Computed values

ωB97M-V//r²SCAN+rVV10 gives the reaction Hf(NMe2)4 → HfC8H24N4(H)* (in which the surface's O-H bond parts, with what it took from the surface in brackets; Hf(NMe2)4 = tetrakis(dimethylamido)hafnium) at a full inhibitor layer of benzotriazole (bound by benzotriazole + OH* → C6H4N3* + H2O; 4.2 per nm²) on amorphous HfO2 with 6.7 OH/nm² (1.19 nm² surface unit cell) (remark: not checked against measurements; a product has no bond to the surface, and might desorb; includes a rearrangement of the surface; one patch of a glass that a learned potential made; other bonds change too; the inhibitors move aside, over an unknown barrier) a reaction energy (from the separated reactants to the adsorbed products) of -1.14 eV.
rev-vdW-DF2//r²SCAN+rVV10 predicts that the reaction Ru(EtCp)(NC4H4) → Ru(NC4H4)* + EtCp* (Ru(EtCp)(NC4H4) = (ethylcyclopentadienyl)(pyrrolyl)ruthenium) on bare TiN(100) (1.16 nm² cell) (remark: not checked against measurements) has a reaction energy (from the separated reactants to the adsorbed products) of -1.30 eV.
rev-vdW-DF2//r²SCAN+rVV10 predicts that the reaction [C5H6O2]H* + Ru(acac)2(CO)2 → [C5H6O2]Ru(acac)(CO)2* + Hacac (Ru(acac)2(CO)2 = bis(acetylacetonato)dicarbonylruthenium) at a full inhibitor layer of acetylacetone (enol) (bound by Hacac → C5H7O2* + ½ H2; 2.5 per nm²) on clean Ru(0001) surface (1.57 nm² surface unit cell) (remark: not checked against measurements) has a reaction energy (from the separated reactants to the adsorbed products) of 0.99 eV.
rev-vdW-DF2//r²SCAN+rVV10 predicts that the reaction O-[C3H9Si]* + ZrCp(NMe2)3 → O-Zr(C5H5)(NMe2)2* + [C3H9Si]NMe2 (ZrCp(NMe2)3 = (cyclopentadienyl)tris(dimethylamido)zirconium) at a full inhibitor layer of (dimethylamino)trimethylsilane (bound by SiMe3(NMe2) + H* → SiC3H9* + C2H7N; 2.8 per nm²), less one molecule per cell, on amorphous SiO2 with 4.1 OH per nm² (1.45 nm² cell) (remark: not checked against measurements; one patch of a glass that a learned potential made; the slab has a lower form) has a reaction energy (from the separated reactants to the separated products) of 0.26 eV.